First-principles data

compound	symmetry	case	functional	work function [eV]
CaSc₄O₆	C2/m, no. 12	(111)-oriented surface	r2SCAN	2.80
KMn₃Sb₄	P3̄m1, no. 164	(101̄3)-oriented surface	r2SCAN	3.96
Mo₂ZnN	P6₃/mmc, no. 194	(213̄0)-oriented surface	PBEsol	4.27
Ta₃W₈N₁₈	Amm2, no. 38	(100)-oriented surface	PBEsol	6.78
Y5Th2Ir6	I4/mmm	(001) surface	r2SCAN	3.79
TiTaC2	R-3m	(10-14) surface	r2SCAN	3.75
Ni₂Pd₃	C2/c, no. 15	(151̄)-oriented surface	r2SCAN	4.80
Sr₄NiOsO₈	Cmmm, no. 65	(100)-oriented surface	r2SCAN	4.08